When triclinic Li7Nb12N24 in P-1 is calculated with DFT (r2SCAN), the theoretical band gap is 0.00 eV. We ran DFT (LDA) on monoclinic ReMoVSe5Te in Cm (applied [010]–[100] shear of +1.8%) (remark: doubtful: the k-points may have missed a band edge, or a crossing of bands) and found that its theoretical band gap is 0.69 eV. When rhombohedral MnCo3 in R-3m is calculated with BEEF-vdW, the theoretical band gap is 0.00 eV. When Pd2PtHg2O8 in C2/m is calculated with hybrid DFT (HSE06), the theoretical band gap is 2.16 eV. When monoclinic NaP3O8 in C2/m is calculated with DSH, the theoretical band gap is 9.37 eV. When cubic Co11Si5 in Pm-3m is calculated with PBEsol+DMFT, the theoretical band gap is 0.00 eV. When tetragonal LiAg2BiSe4 in I-4 is calculated with SOGGA, the theoretical band gap is 0.00 eV. We ran BLYP on orthorhombic Cd3SSeTe in Imm2 and found that its theoretical band gap is 0.00 eV.